Mo5Nb2Ti in I4/mmm, titanium-site tantalum, 1 in 4 by PBEsol -> mean density of states in a window of roughly ±0.4 eV centred on EF 0.711 states/eV per atom
WTa2Se4Te2 in P3m1, neutral missing selenium atom (site 3 of 4), 36-atom cell by vdW-DF-cx (remark: doubtful: the cells may differ in a second way, such as a distortion that only some of them made, so their differences needn't come from the stated change) -> mean density of states in a window of roughly ±0.4 eV centred on EF 0.458 states/eV per atom
Fe3MnSi4 in R3 by WC -> mean density of states in a window of roughly ±0.4 eV centred on EF 0.848 states/eV per atom, spin polarization near the Fermi level -8.81 %, largest local magnetic moment (spin contribution) 0.496 μ_B
AuSr2Ge3 in Fmmm, germanium-site lead (site 2 of 2), 1 in 12 by r2SCAN -> mean density of states in a window of roughly ±0.4 eV centred on EF 0.233 states/eV per atom
Ti2Ba2O5 in P4/mmm by HSE06 -> mean density of states in a window of roughly ±0.4 eV centred on EF 0.281 states/eV per atom
HfV6P4 in P-6m2, neutral P vacancy (9-fold site), 33-atom cell by HSE12s -> mean density of states in a window of roughly ±0.4 eV centred on EF 0.465 states/eV per atom
Zn2Co2Ir2TiHf in P-4m2, neutral missing iridium atom, 32-atom cell by r2SCAN -> mean density of states in a window of roughly ±0.4 eV centred on EF 0.350 states/eV per atom
V2HfSr3O9 in P-3m1, neutral hydrogen interstitial defect, 30-atom cell by r2SCAN (remark: doubtful) -> mean density of states in a window of roughly ±0.4 eV centred on EF 0.190 states/eV per atom, spin polarization near the Fermi level 97.57 %, total magnetization of the cell 3 μ_B
Pt6Ca2Si3 in P31m by HSE06 -> mean density of states in a window of roughly ±0.4 eV centred on EF 0.295 states/eV per atom
Al10As3P5Sb2 in Pm by PBEsol -> mean density of states in a window of roughly ±0.4 eV centred on EF 0.292 states/eV per atom, mixing enthalpy with respect to R-3m Al5As4Sb and R-3m Al5P4Sb 8.165 meV/atom
CaGe3 in I4/mmm by PBEsol (remark: doubtful) -> mean density of states in a window of roughly ±0.4 eV centred on EF 0.397 states/eV per atom
ZrTi2Fe3 in P4/mmm, neutral Ti vacancy, 54-atom cell by HLE17 (remark: doubtful) -> mean density of states in a window of roughly ±0.4 eV centred on EF 0.573 states/eV per atom
AlPt3 in I4/mcm by WC+SOC -> mean density of states in a window of roughly ±0.4 eV centred on EF 0.527 states/eV per atom
Sn3Zr5Si in P63/mcm, tin-site indium, 1 in 12 by PBEsol -> mean density of states in a window of roughly ±0.4 eV centred on EF 0.626 states/eV per atom
Ru12Mo3W in P-6m2, neutral tungsten antisite on the ruthenium site (next to 2 Mo, 8 Ru and 2 W), 48-atom cell by r2SCAN-L -> mean density of states in a window of roughly ±0.4 eV centred on EF 0.978 states/eV per atom
AgTi4C3 in P63/mmc, carbon-site boron (site 2 of 2), 16.7% B by LDA (VWN) -> mean density of states in a window of roughly ±0.4 eV centred on EF 0.553 states/eV per atom